Calculated properties

## non-crystalline Si3N4 with 4.3 surface NH2 and 4.3 surface NH per square nanometer, MoO2Cl2 adsorbed on a full inhibitor layer of 1,2,4-triazole (bound by triazole + NH2* → C2H2N3* + NH3; 3.4 per nm²), cell footprint 1.16 nm²
r2SCAN+rVV10 results
remark: one patch of a glass that a learned potential made; the slab has a lower form
closest approach of the molecule's O to any surface H atom: 2.24 Å
smallest separation between an Mo atom of the molecule and an N atom of an inhibitor: 2.29 Å
precursor Mo height relative to the top of the undisturbed layer (highest heavy atom): -0.2 Å
net molecular charge in the adsorbed state (Bader partitioning): -0.14 e